Formula, Symmetry, Case, Method, Remark, Result
amorphous In-Ga-Zn oxide (In:Ga:Zn = 3:2:1), -, "O atom (bonded to 1 In and 2 Ga at 1.88 to 2.13 Å), defect-free, quenched sample 2", HSE06 on r2SCAN geometries, such values missed their lab check; a learned potential made the glass, ¹⁷O quadrupole coupling C_Q (eQV_zz/h) 3.70 MHz
dissociative electron capture by gaseous ReH3 to give ReH2 + H⁻, -, -, CCSD(T)//ωB97X-D3(BJ), not checked against measurements; a ground state's spin is unsure, thermodynamic energy threshold E_thr at 0 K 1.84 eV
the gas-phase dissociative electron attachment e⁻ + (CF3)2CHOH → CF3CHCF3 + OH⁻, -, parent molecule: hexafluoroisopropanol, B2GP-PLYP-D3(BJ)//ωB97X-D3(BJ), not checked against measurements, thermodynamic energy threshold E_thr at 0 K 2.22 eV
cleavage of the Ti–O bond by HF in water for the Ti(OH)2F-OTi(OH)3 cluster model of TiO2, -, "3 added explicit waters, c(etchant) = 1 mol/L, via initial addition of the new group to the metal", ωB97M-V/SMD//B3LYP-D4, "this method missed its lab check; includes the metal's uptake of water; the metal may hold too few waters; forms with a further bridge, which can be much lower, were left out", free energy of the product complex with respect to the isolated reactants at 25 °C -7.4 kJ/mol
3R-MoS2, -, "H on the S site, site 3a, first coordination shell 3 × Mo, average site–Mo distance 2.40 Å", DD-RSH-CAM, -, "nearest-neighbour H–Mo distance, charge state +1 2.05 Å; H displacement from the ideal lattice site, charge state +1 0.55 Å; nearest-neighbour H–Mo distance, charge state 0 2.03 Å; H displacement from the ideal lattice site, charge state 0 0.61 Å"
a-InGaZnO4 (cooling rate 270 K/ps), -, "O atom (neighbours Zn at 1.84 Å (which has 3 O), In at 2.09 Å (6 O), In at 2.11 Å (6 O); 3.0 Å from the defect) at an O vacancy (charge 0; the missing O was bonded to 1 In, 1 Ga and 2 Zn; nearest metals Ga at 1.7 Å, In at 1.8 Å, Zn at 2.5 Å, Zn at 2.6 Å and Ga at 3.4 Å)", HSE06 ΔSCF on r2SCAN geometries, not checked against measurements; a learned potential made the glass, ΔBE(O 1s) relative to the O mean in the defect-free film -0.70 eV
low quartz (SiO2), -, "complex of As on the Si site and N on the O site, charge +1, spin 1/2, about C1 symmetry, nucleus: Si with 3 O at 1.59 to 1.60 Å and 1 N at 1.76 Å, 1.76 Å from the atom with the most spin", r2SCAN on HSE06 geometries, -, net spin within the atom's Voronoi cell -0.005 electrons
cubic SiC, F-43m, "intrinsic SF on (111), p-type, carrier concentration 10×10²⁰ cm⁻³", PBEsol on r2SCAN geometries, not checked against measurements, planar fault energy -10.1 mJ/m²
gaseous Rh(C4H6), -, name: (butadiene)rhodium, ωB97M-V//ωB97X-D3(BJ), a ground state's spin is unsure, energy change of the anion on relaxation from the neutral geometry -0.09 eV
monoclinic ZrO2, P21/c, "Fe on the Zr site, charge +2, spin 3, about C1 symmetry, nucleus: O with 1 Fe at 1.94 Å and 3 Zr at 2.26 to 2.73 Å, 1.94 Å from the atom with the most spin", hybrid DFT (HSE06), -, "isotropic ¹⁷O hyperfine constant A_iso -6.89 MHz; axial component of the ¹⁷O hyperfine tensor, (A∥ − A_iso)/2 -3.30 MHz; C_Q(¹⁷O) -3.44 MHz; η_Q 0.82; net spin within the atom's Voronoi cell 0.148 electrons; s-orbital spin population in the atom's PAW sphere 0.006 electrons"
tetragonal BaMgSi, P4/nmm, at the r2SCAN equilibrium geometry, LAK + Boltzmann transport with a constant mean free path, "the same calculation in r2SCAN missed its lab check; its Fermi surface is small, so slight doping could change this greatly; the mean Hall coefficient's sign depends on the scattering that is assumed; so anisotropic that a polycrystal's value can lie far from the mean", "ordinary R_H at 295 K (H ∥ a, low-field limit, negative if electron-like) 6.52 ×10⁻¹⁰ m³/C; ordinary weak-field Hall coefficient at 295 K with the field along the c axis (negative for electron-like carriers) 19.8 ×10⁻¹⁰ m³/C; 295 K ordinary Hall coeff. (low field, avg. over directions, − for electrons, + for holes) 10.9 ×10⁻¹⁰ m³/C"
hexagonal Pd2Si, P-62m, "F bound to the Si vacancy, the lowest of the inequivalent Si sites, F next to 1 Si, host Si displaced off the lattice sites, including the vacancy's formation, F taken from HF with release of H2, removed Si referred to the pure element", RPBE on rescaled r2SCAN geometries, not checked against measurements, solution energy without ZPE correction 3.31 eV; solution energy with zero-point vibrational energy (ZPVE) evaluated at the r2SCAN level 3.25 eV